Computed values

r2SCAN+rVV10 predicts that CrB-type SrGe [Cmcm] has a G-modulus of 32 GPa and a Young's modulus of 77 GPa.
r2SCAN+rVV10 predicts that β-SbO2 [C2/c] has a G-modulus of 78 GPa and a Young's modulus of 188 GPa.
r2SCAN+D4 predicts that Zr3Te4 [P-3m1] has a G-modulus of 31 GPa and a Young's modulus of 75 GPa.
r2SCAN gives Ge4W3N9 [P-6m2] a G-modulus of 76 GPa and a Young's modulus of 184 GPa.
r2SCAN predicts that Zn3MoN4 [Pmn21] has a G-modulus of 64 GPa and a Young's modulus of 170 GPa.
r2SCAN+U predicts that NiPtO3 [Pna2_1] has a G-modulus of 107 GPa and a Young's modulus of 278 GPa.
r2SCAN+U gives FeCrO3 [R3c] a G-modulus of 108 GPa and a Young's modulus of 279 GPa.
r2SCAN gives Co3BO6 [Pnma] a G-modulus of 127 GPa and a Young's modulus of 322 GPa.
r2SCAN predicts that Na4PoO5 [P-1] has a G-modulus of 42 GPa and a Young's modulus of 103 GPa.
r2SCAN+U gives Mo2O5 [C2/c] a G-modulus of 68 GPa and a Young's modulus of 173 GPa.
r2SCAN predicts that Al4Ge3O12 [C2/m] has a G-modulus of 115 GPa and a Young's modulus of 292 GPa.
r2SCAN predicts that FeAl3 [P4_2/mnm] has a G-modulus of 82 GPa and a Young's modulus of 201 GPa. Measurements on FeAl3 (C2/m) find a Young's modulus of 136 GPa.
r2SCAN+rVV10 predicts that KGeSb [Pnma] has a G-modulus of 5 GPa and a Young's modulus of 13 GPa.
r2SCAN gives Rb2ZnGaAs2Br [I-4m2] a G-modulus of 14 GPa and a Young's modulus of 35 GPa.
PBEsol gives YPd2Sn [Fm-3m] a G-modulus of 23 GPa and a Young's modulus of 66 GPa.
r2SCAN+rVV10 gives SiAs [C2/m] (no spin) a G-modulus of 19.2 GPa and a Young's modulus of 48.2 GPa.